Computed values

orthorhombic Ba2Pd3Ga4Sn in C222, orthorhombic, neutral interstitial hydrogen (H_{i}), 30-atom simulation cell by vdW-DF2 → N(E) within ~0.4 eV of E_F 0.497 states/eV per atom
Sr3Mg4Y in P4/mmm, neutral Mg-on-Sr antisite (next to 8 Mg, 5 Sr and 1 Y), 32-atom cell, from the pure elements by r2SCAN → E_f 0.42 eV
orthorhombic Mg2LaPt(010) surface in Cmcm, orthorhombic, 5.2 Å thick layer by HSE06 → computed E_gap 0.00 eV
orthorhombic SrHf2N3 in Immm, orthorhombic, neutral vacancy on the nitrogen sublattice (VN) (4-fold site), 30-atom simulation cell by r2SCAN → N(E) within ~0.4 eV of E_F 0.293 states/eV per atom
VWFe2, (110) film, about 8 Å thick by r2SCAN → work function 4.76 eV
Ti2STe3 in Pm, sheet, 1 layer by LDA → N(E) within ~0.2 eV of E_F 0.396 states/eV per atom
triclinic Ni2Cu13 in P-1, triclinic, neutral copper-on-nickel antisite defect (CuNi), 30-atom supercell, Cu-rich conditions by PET-OMAD-S (machine-learned potential) → E_f -0.03 eV
V4AlSe8 in F-43m, (001) surface, 15.1 Å film by r2SCAN → mean nearest-neighbor separation 2.416 Å, film thickness t from the outermost nuclear positions 13.38 Å, shortest interatomic distance d_min 2.335 Å
Cr2GaC in R-3m, (11-20) surface, 5.7 Å film by PBEsol+DMFT → maximum long-time d-shell magnetic moment in the paramagnetic phase 2.284 Bohr magnetons, largest instantaneous d-shell magnetic moment 2.871 Bohr magnetons
hexagonal Ca3Mg2Au3 in P6_3/mcm, hexagonal, neutral magnesium-on-calcium antisite defect (MgCa), 32-atom supercell, referenced to the pure elements by r2SCAN → E_f 0.52 eV
tetragonal TaZn8 in I4/mmm, tetragonal by PBEsol (remark: without LO-TO splitting) → highest Γ-point phonon frequency 197 cm-1
tetragonal Mg5CdLa8Ge2 in I4/mmm, tetragonal by PET-OMAD-S (machine-learned potential) → bulk modulus B_0 40 GPa
triclinic Hf5Ta2C7 in P-1, triclinic, neutral hafnium-on-tantalum antisite defect (HfTa), 28-atom supercell, referenced to the pure elements by rev-vdW-DF2 (remark: doubtful: it includes the strain energy of another functional's geometry) → E_f -0.65 eV
CrIr in Cmmm, (100) surface, 8.6 Å film by r²SCAN+rVV10 (remark: doubtful: the run may have ended in a false, metastable or unconverged electronic or spin state) → net spin moment 1.34 μB per atom
hexagonal Cr2MoVN4 in P-6m2, hexagonal, substitutional aluminum on the chromium site (Al_{Cr}), 25% Al substitution by PBEsol → N(E) within ~0.4 eV of E_F 0.435 states/eV per atom
orthorhombic Ti2Ni3 in Cmcm, orthorhombic by PET-OMat-S (machine-learned potential) → bulk modulus B_0 160 GPa